{"compound": "Br2Cl3F3", "space_group": "Cm", "system": "-1.2% uniaxial strain along [010]", "method": "PBE+D3(BJ)", "remark": "doubtful", "electron effective mass [electron masses]": 1.00}
{"compound": "orthorhombic Cs₂LiS₄V", "space_group": "Fddd, no. 70", "method": "DFT (r2SCAN)", "calculated band gap [eV]": 1.9}